Compound & Symmetry & Case & Method & Magnetic moment per atom [μB per atom] \\
\hline
La2RuAlO6 & P4/mmm, tetragonal & at 9 GPa & DFT-PBE & 0.05 \\